crystal, system, functional, result
H-covered Si(001)-2×1, "reaction Si3H8(g) + H* → SiH3* + Si2H6(g) (exchange with a surface group; the molecule's Si atom gives one of its own H atoms to the leaving group, and takes the surface's) at a surface Ge atom next to Si, 2.36 nm² cell", r²SCAN+rVV10, "transition-state interatomic distance of the Si–Ge bond made in the reaction 3.42 Å; distance between Si and H at the transition state, the shorter of two bonds the reaction forms 1.59 Å; distance between Si and H at the transition state, the longer of two bonds the reaction forms 2.05 Å; TS bond length of the Si–Si bond that is cleaved 2.94 Å; R(Si-H) in the transition-state geometry, bond broken 1.71 Å; R(Ge-H) in the transition-state geometry, bond broken 1.59 Å"
clean Ge(001)-(2×1), "reaction Si2H6(g) → Si2H5* + H* (dissociative adsorption) at the two atoms of one dimer (bare Ge and bare Ge), cell cross-section 2.56 nm² parallel to the surface", r²SCAN+rVV10, "transition-state interatomic distance of the Si–Ge bond made in the reaction 2.76 Å; transition-state interatomic distance of the H–Ge bond made in the reaction 1.68 Å; R(Si-H) in the transition-state geometry, bond broken 1.76 Å; minimum possible magnitude of the imaginary frequency at the saddle point 213 cm^-1"